Al4Cu3PtLa2 (space group C222), mercury-on-aluminum substitution (Hg_{Al}) (site 2 of 3), 1 in 12 / MS-B86bl / DOS near EF (about ±0.4 eV): 0.634 states/eV per atom
PbSnNb (space group Cc) / r²SCAN / DOS near EF (about ±0.4 eV): 0.514 states/eV per atom / Voigt–Reuss–Hill shear modulus: 45.21 GPa / polycrystalline Young's modulus (Hill): 117.3 GPa / formation energy referenced to the Fddd phases of NbSn2 and NbPb2: 8.360 meV per atom / Poisson's ratio (Voigt–Reuss–Hill average): 0.297 / longitudinal acoustic velocity (polycrystalline average): 3.978 km/s